First-principles data

formula  space group  method  n∞  ε∞  index of refraction at 589 nm  long-wavelength birefringence  refractive-index anisotropy at 589 nm  Vd
NaMnScF6  P42nm  r2SCAN+U shifted to the HSE06 gap  1.46  2.13  1.47  0.024  0.025  70
Cs2SbF5  Cmcm  r2SCAN shifted to the HSE06 gap  1.59  2.52  1.61  0.050  0.054  46
AuCr(SO4)2  C2/m  r2SCAN+U shifted to the HSE06 gap  1.75  3.08  1.79  0.047  0.061  25
LiSO3Br  C2/m  r2SCAN+rVV10 shifted to the HSE06 gap  1.66  2.75  1.68  0.215  0.239  42